First-principles data

| crystal | symmetry | functional | energy relative to the P3m1 structure [meV/atom] |
|---|---|---|---|
| 3C-silicon carbide | F-43m, #216 | PET-OMat-S (machine-learned potential) | -543.4 |